Computed values

antipolar orthorhombic (Pbca) ZrO2 with N on 3.12% of the anion sites and H on 3.12% of the anion sites, stress-free, Zr32O60N2H2 cell by r2SCAN+rVV10 (remark: not checked against measurements) -> energy relative to the polar orthorhombic Pca2_1 phase -11.5 meV per formula unit
tetragonal P42/nmc ZrO2 with Tb substituting 12.5% of the cation sites and charge-compensating vacancies on 3.12% of the O sites, no applied stress, one SQS realization with cell contents Zr28Tb4O62 by r2SCAN+rVV10 (remark: this method missed its lab check; a more distorted form of the stress-free polar phase is lower) -> energy relative to the polar orthorhombic Pca2_1 phase -54.5 meV per formula unit
vacancy-compensated Pr-doped ZrO2 in the antipolar Pbca structure, 6.25% Pr on cation sites, 1.56% V_O on O sites, no applied stress, one SQS realization with cell contents Zr30Pr2O63 by r²SCAN (remark: not checked against measurements) -> energy relative to the polar orthorhombic Pca2_1 phase -3.2 meV per formula unit
tetragonal (P42/nmc) ZrO2 with Al on 3.12% of the cation sites and H on 1.56% of the anion sites, stress-free, one quasi-random Zr31AlO63H cell by r2SCAN+rVV10 (remark: this method missed its lab check) -> energy relative to the polar orthorhombic Pca2_1 phase 14.7 meV per formula unit
antipolar orthorhombic (Pbca) ZrO2 with N on 3.12% of the anion sites and F on 3.12% of the anion sites, relaxed lattice, Zr32O60N2F2 simulation cell by r2SCAN+rVV10 (remark: not checked against measurements) -> energy relative to the polar orthorhombic Pca2_1 phase -14.6 meV per formula unit
Sr,W co-doped antipolar orthorhombic Pbca Hf0.5Zr0.5O2 with 3.12% Sr and 3.12% W on the cation sites, no applied stress, one SQS realization with cell contents Hf15Zr15SrWO64 by r2SCAN+rVV10 (remark: not checked against measurements) -> energy relative to the polar orthorhombic Pca2_1 phase -18.3 meV per formula unit
Sc,V co-doped antipolar orthorhombic Pbca Hf0.5Zr0.5O2 with 9.38% Sc and 9.38% V on the cation sites, no applied stress, one SQS realization with cell contents Hf13Zr13Sc3V3O64 by LDA (remark: not checked against measurements) -> energy relative to the polar orthorhombic Pca2_1 phase 0.5 meV per formula unit